Computed values

According to DD-PBE0 on r2SCAN+rVV10 geometries, anatase-type TiO2 containing 1 interstitial H and 1 Ti-site Al for every 8 formula units (lowest arrangement found, stress-free, space group P1) (remark: not checked against measurements) has a computed band-gap energy of 3.60 eV.